According to RPBE on r²SCAN+rVV10 geometries, free-standing defect-free H-phase MoS2 monolayer with one Rh adatom, at 6% biaxial tensile strain (remark: the same calculation in r2SCAN+rVV10 missed its lab check) has an Eb at the lowest-energy site, relative to the free atom (positive = bound) of 2.50 eV and a transition-state energy for penetration relative to the free atom of -1.28 eV.
At the DFT-PBEsol level, Se atom adsorption on the (111) surface of Cu (copper) (space group Fm-3m, cubic) (unreconstructed vicinal (557), step type: A (close-packed, square microfacet), terrace width: 12.4 Å, coverage: 1 Se/7.6 Å of step) (remark: not checked against measurements) shows a step binding energy (most stable step site vs. most stable terrace site, positive if the step is favored) of 0.54 eV, a change in step energy per unit length on moving Se from the terrace to the step of -72 meV/Å, a log₁₀(θ_step/θ_terrace) for the most favorable step and terrace sites in the dilute Boltzmann limit at 25 °C of 9.2, a log₁₀(θ_step/θ_terrace) for the most favorable step and terrace sites in the dilute Boltzmann limit at 200 °C of 5.8 and a log₁₀(θ_step/θ_terrace) for the most favorable step and terrace sites in the dilute Boltzmann limit at 400 °C of 4.1.
According to LAK + Boltzmann transport, the bcc Mo(211) surface with randomly deposited C at a coverage of 8.2 atoms/nm² after annealing (averaged over 2 configurations, surface cell area 146 Å²) (remark: the same calculation in r2SCAN missed its lab check) has a diffusivity of surface scattering, 1 - p (0 if perfectly specular) of 0.760, a ⟨Δρ·d⟩ per surface, average over current directions, thick film of 9.01 μΩ cm nm, a one surface's contribution to (ρ − ρ0)d in a thick film with current along [1-1-1] of 7.81 μΩ cm nm and a one surface's contribution to (ρ − ρ0)d in a thick film with current along [01-1] of 10.21 μΩ cm nm.
According to RPBE, the jump of one matrix titanium atom into an adjacent vacant titanium site in Ti5Si3 (pentatitanium trisilicide) (space group P6_3/mcm, hexagonal) (diffusion step of 2.56 Å between crystallographically equivalent Ti sites, Wyckoff position 4d, displacement 0, 0, 0.5 in lattice coordinates) (remark: not checked against measurements; not relaxed in its magnetic state) has a forward hop barrier of 1.50 eV.